DFT results

Compound, Case, Functional, Remark, Transition level above valence band of amorphous Al2O3 (+1/0) [eV]
V_O near the a-Al2O3/a-SiO2 interface, "4.7 Å into the amorphous SiO2 from interface 1, at a site bonded to 2 Si", TASK, one site in one model; a metastable level in HSE06; the carrier is trapped on other atoms nearby; its rebonding leaves an atom further out short of a bond; the same calculation in HSE06 missed its lab check, 0.76